Simulation summary

LAK gives a neutral Br monovacancy in tetragonal Li2HgBr4 (P-42m, No. 111) (28-atom simulation cell) a net spin moment of the cell of 1 μB and a largest spin moment on one atom of 0.326 μB.
SCAN+rVV10 predicts that C substituting for N (next to 4 Sc and 2 Y) in monoclinic Y2Sc5AlN8 (C2/m, No. 12) (on 1 of 16 sublattice sites) has a net spin moment of the cell of 1 μB and a largest spin moment on one atom of 0.327 μB.
r²SCAN predicts that Si substituting for P in monoclinic KPO2H2 (C2/c, No. 15) (on 1 of 4 sublattice sites) has a net spin moment of the cell of 1 μB and a largest spin moment on one atom of 0.215 μB.
N12 predicts that Cu substituting for Mg (site 2 of 2) in monoclinic Mg2Cd3Zn3S8 (Pm, No. 6) (on 1 of 4 sublattice sites) (remark: doubtful: the moment doesn't fit the electron count, so bands are partly filled on this k-mesh) has a net spin moment of the cell of 0.773 μB and a largest spin moment on one atom of 0.259 μB.
r²SCAN gives Mo substituting for Ga in chalcopyrite CuGaSe2 (I-42d, No. 122) (on 1 of 8 sublattice sites) a net spin moment of the cell of 1 μB and a largest spin moment on one atom of 0.833 μB.
rVV10 predicts that La substituting for Hf (site 1 of 2) in monoclinic Hf3SnS8 (P2/m, No. 10) (on 1 of 6 sublattice sites) (remark: doubtful) has a net spin moment of the cell of 0.322 μB and a largest spin moment on one atom of 0.066 μB.
LDA predicts that a neutral Al monovacancy (site 4 of 7) in rhombohedral Al7P2As3Sb2 (R3m, No. 160) (56-atom simulation cell) (remark: doubtful: the moment doesn't fit the electron count, so bands are partly filled on this k-mesh) has a net spin moment of the cell of 0.702 μB and a largest spin moment on one atom of 0.254 μB.
GGA-PBEsol gives a neutral F interstitial in Cs3TeO4F (P-43m) (36-atom cell) a net spin moment of the cell of 1 μB and a largest spin moment on one atom of 0.492 μB.
GGA-PBEsol predicts that a neutral O vacancy (next to 1 Co) in Sr2LaCoMnO7 (I4mm) (48-atom cell) (remark: doubtful) has a net spin moment of the cell of 18.24 μB.
LAK gives a neutral Si monovacancy (site 1 of 2) in monoclinic SnGeSi2O8 (P2, No. 3) (24-atom simulation cell) a net spin moment of the cell of 4 μB and a largest spin moment on one atom of 0.673 μB.
GGA-PBEsol predicts that W substituting for Hf in tetragonal SrHfO3 (on 1 of 6 sublattice sites) (remark: doubtful: the moment doesn't fit the electron count, so bands are partly filled on this k-mesh) has a net spin moment of the cell of 1.875 μB and a largest spin moment on one atom of 0.809 μB.
r²SCAN+rVV10 gives neutral antisite Al on the P sublattice (site 5 of 6) in rhombohedral In6AlP6Sb (R3m, No. 160) (42-atom simulation cell) (remark: doubtful: the moment doesn't fit the electron count, so bands are partly filled on this k-mesh) a net spin moment of the cell of 1.111 μB and a largest spin moment on one atom of 0.177 μB.
rVV10 gives neutral antisite Ga on the S sublattice (site 2 of 4) in trigonal Ga5Al3Se4S4 (P3m1, No. 156) (48-atom simulation cell) a net spin moment of the cell of 1.001 μB and a largest spin moment on one atom of 0.143 μB.
LDA+U predicts that Cd substituting for Y in delafossite YCuO2 (R-3m) (1 in 7) has a net spin moment of the cell of 1 μB and a largest spin moment on one atom of 0.153 μB.
r²SCAN+rVV10 gives Co substituting for Mg in MgSiO3 post-perovskite (on 1 of 6 sublattice sites) a net spin moment of the cell of 3 μB and a largest spin moment on one atom of 2.648 μB.
HSE predicts that Si substituting for Al (site 2 of 5) in trigonal Ga3Al5N7P (P3m1, No. 156) (on 1 of 15 sublattice sites) (remark: doubtful) has a net spin moment of the cell of 0.333 μB and a largest spin moment on one atom of 0.018 μB.
BEEF-vdW gives Pt substituting for Cu in AuCuGa2O4 (P-6m2) (1 in 4) a net spin moment of the cell of 0.936 μB and a largest spin moment on one atom of 0.304 μB.
AM05 predicts that neutral antisite vanadium on the Y sublattice in scheelite-type YVO4 (24-atom simulation cell) has a net spin moment of the cell of 2 μB and a largest spin moment on one atom of 1.815 μB.
r²SCAN predicts that neutral antisite Se on the Ag sublattice in orthorhombic CaLaAgSe3 (Cmcm, No. 63) (36-atom simulation cell) has a net spin moment of the cell of 1 μB and a largest spin moment on one atom of 0.233 μB.
LDA gives a neutral Si monovacancy (site 2 of 5) in trigonal SnSi11 (P31m, No. 157) (36-atom simulation cell) (remark: doubtful) a net spin moment of the cell of 0.005 μB.
r²SCAN predicts that a neutral Al interstitial in In3Al5P8 (R3m) (48-atom cell) (remark: doubtful) has a net spin moment of the cell of 0.086 μB and a largest spin moment on one atom of 0.003 μB.
PBEsol+SOC gives Rh substituting for Sn in rock-salt SnTe (on 1 of 16 sublattice sites) (remark: doubtful) a net spin moment of the cell of 0.977 μB.
rVV10 predicts that Cu substituting for Sn (site 2 of 5) in orthorhombic Sn7ZnO8 (Amm2, No. 38) (on 1 of 14 sublattice sites) has a net spin moment of the cell of 1 μB and a largest spin moment on one atom of 0.565 μB.
GGA-PBEsol predicts that Pb substituting for Na in CsKNa2Te2 (C2/m) (1 in 8) has a net spin moment of the cell of 1 μB and a largest spin moment on one atom of 0.264 μB.
GGA-PBEsol gives a neutral Cl monovacancy (site 1 of 3) in monoclinic TlZnCl3 (Cc, No. 9) (30-atom simulation cell) a net spin moment of the cell of 1 μB and a largest spin moment on one atom of 0.157 μB.
r²SCAN+D3(BJ)-ATM predicts that Sc substituting for Mo (site 1 of 2) in monoclinic WMoS4 (Cm, No. 8) (on 1 of 6 sublattice sites) (remark: doubtful) has a net spin moment of the cell of 0.219 μB and a largest spin moment on one atom of 0.071 μB.
r²SCAN predicts that a neutral Cd vacancy in CdO (Pm-3n) (24-atom cell) has a net spin moment of the cell of 2 μB and a largest spin moment on one atom of 0.285 μB.
TASK gives Ta substituting for La in rhombohedral LaGaO3 (on 1 of 8 sublattice sites) a net spin moment of the cell of 1.998 μB and a largest spin moment on one atom of 1.446 μB.
r²SCAN gives Sb substituting for Mn in L10 MnAl (on 1 of 16 sublattice sites) (remark: doubtful) a net spin moment of the cell of 41.67 μB.
PBEsol+SOC predicts that As substituting for O (5-fold site) in BaAl2O4 (P6322) (12.5% As) has a net spin moment of the cell of 0.997 μB, a largest spin moment on one atom of 0.350 μB and a largest orbital moment on one atom, in size of 0.046 μB.
HSE predicts that neutral antisite Se on the Au sublattice in tetragonal LiLa2AuO2Se2 (P-4m2, No. 115) (32-atom simulation cell) has a net spin moment of the cell of 1 μB and a largest spin moment on one atom of 0.263 μB.
LDA gives Cu substituting for Mg (next to 1 S and 3 Se) in monoclinic Mg2Cd3S2Se3 (Cm, No. 8) (on 1 of 6 sublattice sites) (remark: doubtful) a net spin moment of the cell of 0.311 μB and a largest spin moment on one atom of 0.097 μB.